Simulation summary

We ran HSE06 hybrid DFT on In on Ga's site next to a vacancy of N in wurtzite GaN in P63mc (charge +2, spin 1/2, about Cs symmetry, nucleus: Ga with 3 N at 1.88 to 1.89 Å, 3.32 Å from the atom with the most spin, mean of 2 alike) (remark: rough, as it's sensitive to the k-mesh; the isotropic part lacks core polarization) and found that its principal value of A(⁶⁹Ga) closest to zero is 23.0 MHz, its intermediate-magnitude principal value of the ⁶⁹Ga hyperfine tensor is -35.4 MHz and its largest-magnitude principal value of the ⁶⁹Ga hyperfine tensor is -35.7 MHz.